Computed values

Si (Fd-3m), cleavage through a sheet of Zn on Si sites in the (111) plane, 1.95 Zn per nm² or 1 per 4 primitive cells of the plane, neutral cell, cut between atomic planes 2.36 Å apart | DFT-r2SCAN | cleavage stress σ at an opening of 0.25 Å (unrelaxed): 15.9 GPa | cleavage stress σ at an opening of 0.45 Å (unrelaxed): 19.9 GPa | cleavage stress σ at an opening of 0.59 Å (unrelaxed): 20.4 GPa | cleavage stress σ at an opening of 0.65 Å (unrelaxed): 20.3 GPa | cleavage stress σ at an opening of 0.9 Å (unrelaxed): 18.5 GPa | cleavage stress σ at an opening of 1.4 Å (unrelaxed): 11.9 GPa
cobalt metal (P6₃/mmc), cleavage fracture on a (0001) plane decorated with Ru_Co substitutional defects, 4.78 Ru per nm² or 1 per 4 primitive cells of the plane, neutral cell, cut between atomic planes 1.98 Å apart | DFT-PBEsol | cleavage stress σ at an opening of 2.2 Å (unrelaxed): 6.07 GPa